Simulation summary

With RPBE ΔSCF on r2SCAN+rVV10 geometries, we obtain for a surface Mo atom (bonded to 10 Mo, and to S of the adsorbate; level with the adsorbate-free surface's top heavy atom) beside intact adsorbed COS on bare Mo(110) slab (surface coverage 0.89 nm⁻²) (remark: its lab check passed, but had no case like this; partly dissociated, with a bond stretched by over 18%; at best metastable, as a reacted form is lower) a Mo 3d5/2 BE (vs. EF, one-point calibration to experiment) of 227.63 eV and a XPS chemical shift of Mo 3d5/2 from the substrate component of -0.27 eV.